Within mBEEF, AlGaInN3 [Pmm2, #25] (Pmm2 site ordering, fraction of unlike pairs = 20%) (remark: doubtful: it includes the strain energy of another functional's geometry) is found to have an energy relative to the Pmm2 order with 60% unlike pairs of 3.973 meV/atom.